First-principles data

Formula; Space group; Case; Theory; Remark; Top optical phonon [cm⁻¹]
TaCs3Te2Po2; Fmm2; -; DFT (r2SCAN); without LO-TO splitting; 218
NiPtGeSi; Pmm2; -; HSEsol; without LO-TO splitting; 414
Rh2WMg; P4/mmm; under biaxial strain of +4.5% in the (100) plane; hybrid DFT (HSE06); without LO-TO splitting; 225
AlTa3C2; P63/mmc; under uniaxial strain of +0.5% in the [0001] direction; DFT-PBEsol; without LO-TO splitting; 706